Task: estimate the HSE06 result for a Cl interstitial (Clᵢ) in wurtzite aluminum nitride (in the lowest-energy configuration along its migration path) (remark: not checked against measurements).
Answer: lowest principal value of the elastic dipole (positive if it expands the crystal) (charge +1, Fermi level at the valence band top) 10.2 eV, middle principal value of the elastic dipole (positive if it expands the crystal) (charge +1, Fermi level at the valence band top) 17.0 eV and highest principal value of the elastic dipole (positive if it expands the crystal) (charge +1, Fermi level at the valence band top) 35.8 eV

Q: What does a mean-field microkinetic model on rev-vdW-DF2 (worse than guessing on published processes) give for thermal ALD of Ru on Ru(0001) from Ru(acac)3, then AlH3(N(CH3)3) (doses: 10 Pa for 2 s then 100 Pa for 10 s, with 5 s purges, acac: acetylacetonate) (remark: this model missed its lab check; the model has no sink for the precursor's carbon, so any that stays limits growth; the cycles deposit an excess of the co-reactant's metal, with solid Al2O3 favoured; the co-reactant alone keeps depositing its own metal)?
A: The net Ru growth per cycle (100 °C) is 0.00 atoms/nm².

Task: estimate the BEEF-vdW on rescaled rev-vdW-DF2 geometries result for subsurface interstitial N under the Mo(110) surface (the most weakly bound atom of an adsorbed layer of 10.7 N atoms/nm² (6 per cell), with the others left on the surface, most stable site up to 2.15 Å deep) (remark: the same calculation in rev-vdW-DF2 missed its lab check on pure metals).
Answer: energy relative to N on the surface -0.15 eV

Task: estimate the rev-vdW-DF2 result for the band of the Si-O stretch of O bonded to Hf and Si (mixed with the motion of the slab's own bonds; Hf-O stretch of O bonded to Hf and Si; one mode per cell) at the reacting site after the step O-H* + HfCl4 → O-HfCl3* + HCl on amorphous SiO₂ surface model (OH coverage = 4.1 nm⁻²) (1.5 nm² supercell) (remark: such values missed their lab check in r2SCAN+rVV10; one small patch, and a learned potential made the glass; the product may have lower forms).
Answer: harmonic wavenumber 1051 cm-1

Task: estimate the r2SCAN+rVV10 result for a surface N atom (bonded to 4 Ga; 2.5 Å below the surface's top heavy atom; one of 6 alike) of GaN(10-10), with one F on each top Ga and one H on each top N.
Answer: shortest bond length N-Ga 1.93 Å and longest bond length N-Ga 1.94 Å

Task: estimate the PBEsol result for the (211) twin boundary in monoclinic HfO2 (remark: from thin grains and few k-points, so it can be tenths of an eV off; the two grains' band edges are offset, which narrows the gap; may depend on the cell's size).
Answer: highest occupied level relative to the bulk valence band maximum 0.17 eV and lowest empty level relative to the bulk conduction band minimum 0.14 eV

Q: What does r²SCAN give for a Zn atom (bonded to 4 O; 3.92 Å from the defect) at an O vacancy (charge 0; the missing O was bonded to 1 In, 2 Ga and 1 Zn; nearest metals Ga at 1.5 Å, Zn at 1.7 Å, Ga at 2.4 Å, In at 2.5 Å and In at 3.5 Å) in a-InGaZnO₄ model prepared by cooling at 270 K/ps (remark: such values missed their lab check; a learned potential made the glass)?
A: The quadrupole coupling C_Q of ⁶⁷Zn is -13.0 MHz and the field-gradient asymmetry η is 0.32.

Task: estimate the a collision-limit estimate on ωB97M-V//PBE0-D3(BJ) result for the gas-phase reaction ZnCl(NCO) → ZnCl + NCO (remark: not checked against measurements).
Answer: log10 of an upper bound on the high-pressure rate constant in s⁻¹ (200 °C) -28.2, log10 of an upper bound on the high-pressure rate constant in s⁻¹ (300 °C) -20.2 and log10 of an upper bound on the high-pressure rate constant in s⁻¹ (400 °C) -14.5

Task: estimate the r²SCAN result for fcc Cu(111) with 7.9 × 10¹⁴ H atoms/cm², randomly deposited and annealed (sample-averaged (N = 2), 89 Å² surface area per cell).
Answer: mean Cu-H bond length between added atoms and the substrate 1.71 Å

Q: What does PBE0-D3(BJ)//ωB97X-D3(BJ) give for the gas-phase dissociative ionization e⁻ + GaMe(SiMe3) → GaMe + SiMe3⁺ + 2 e⁻ (remark: not checked against measurements)?
A: The thermochemical threshold energy at 0 K is 7.52 eV.

Q: What does HSE06 on r2SCAN geometries give for a single Ru impurity in OSG (SiCOH) with a CH3/Si ratio of 1 (charge state 0, averaged over the lowest-energy site in each cell) (remark: not checked against measurements; the glass is a bond-switching model)?
A: The solution energy (against a free Ru atom) is -1.37 eV.

Task: estimate the rev-vdW-DF2 result for Mg in place of one Ir atom 1.8 Å below the Ir(100) surface (remark: this method missed its lab check on pure metals; the real surface reconstructs, unlike this one).
Answer: substitution energy (Mg taken from solid Mg, Ir returned to solid Ir) -0.63 eV and segregation energy (from the like site 3.8 Å deep, negative if this site is favored) -0.08 eV

Task: estimate the transition-state theory on rev-vdW-DF2//r2SCAN+rVV10 result for the reaction MoCl5 → MoCl4* + Cl* at a full inhibitor layer of 1-octanethiol (bound by OctSH + OH* → C8H17S* + H2O; 4.5 per nm²), less one molecule per cell, on amorphous Al₂O₃ film surface with an areal OH density of 7.2/nm² (1.11 nm² supercell, gas pressure 10 Pa) (remark: not checked against measurements; from a constrained structure, not a true saddle; one patch of a glass that a learned potential made; the slab has a lower form; with estimated vibrations).
Answer: log10 of the rate constant of the reaction from the adsorbed state in s⁻¹ (400 °C) 2.4

Q: What does r2SCAN+rVV10 give for the etch step *NiF + *F → NiF2(g) (the Ni is an adatom, and takes F from the terrace) on NiAl(110) with 1.1 fluorine atoms per square nanometre on the terrace (surface unit cell of 0.92 nm²) (remark: not checked against measurements)?
A: The reaction energy (to the adsorbed products, before desorption) is -0.10 eV and the reaction energy (to the adsorbed product in its lowest form found) is -0.40 eV.

Q: What does DD-PBE0 on HSE06 geometries give for a C–Sb defect pair (Cᵢ–Sb_Si) in diamond cubic silicon (charge 0, spin 1/2, about Cs symmetry, nucleus: Si with 1 C at 1.77 Å and 2 Si at 2.29 Å, with the most spin) (remark: the isotropic part lacks core polarization)?
A: The isotropic ²⁹Si hyperfine coupling a is -101 MHz and the axial ²⁹Si hyperfine coupling b (A∥ = a + 2b) is -37.7 MHz.

Q: What does ωB97M(2)//PBE0-D3(BJ) give for the gas-phase reaction GeMe3(nPr) → GeMe3 + nPr?
A: The bond dissociation enthalpy at 298 K is 331.2 kJ/mol.